DFT results

hydrogen interstitial (H_i) in a-In-W-Zn-O with In:W:Zn = 3:1:2, 155-atom sample no. 3 by HSE06 (remark: a learned potential made the glass; the activation energy is too high, to judge by measurements on In-Ga-Zn oxides) → long-range E$_{m}$ from the lowest-energy site in the +1 charge state 1.34 eV
interstitial H in amorphous In-Mg-O with an In/Mg atomic ratio of 5/1, 145-atom sample no. 2 by HISS (remark: a learned potential made the glass; the activation energy is too high, to judge by measurements on In-Ga-Zn oxides) → long-range E$_{m}$ from the lowest-energy site in the +1 charge state 1.51 eV
interstitial H in amorphous In-Ge-O with an In/Ge atomic ratio of 5/1, 155-atom sample no. 1 by HSE06 (remark: a learned potential made the glass; the activation energy is too high, to judge by measurements on In-Ga-Zn oxides) → long-range E$_{m}$ from the lowest-energy site in the +1 charge state 0.92 eV